First-principles data

1. Mg5VO6(0 1 0) surface (C2/m), 13.4 Å film: hybrid DFT (HSE06) (remark: doubtful: the k-mesh, or the interpolation on it, may be too coarse) work function 2.9 eV
2. Sc2ZrNiAu2Al3, (010) surface slab, about 12 Å thick ({10-10} on the underlying hexagonal axes), with Cu for the outermost Au: hybrid DFT (HSE06) work function 3.7 eV
3. ZrBi(0 0 1) surface (P4/nmm), 12.6 Å film: DFT (r2SCAN) work function 4.4 eV
4. NbTe2 (P-6m2), two-dimensional (2D) nanosheet, 1 layer: HSEsol work function 5.3 eV
5. clinopyroxene MnGeO3(0 0 1) surface, 10.3 Å film: DFT (PBEsol) (remark: not the ground state; doubtful) work function 4.5 eV
6. YBiO2I2, Se(I) (next to 1 Bi, 4 I, 4 O and 4 Y) in a sheet, 1 in 8: WC work function 6.0 eV
7. MgTaRh2(1 0 0) surface (I4/mmm), 6.3 Å film: DFT (PBEsol) work function 4.5 eV
8. ZrNi5B2 (Immm), (100) surface, 8.4 Å film: DFT (r2SCAN) work function 4.4 eV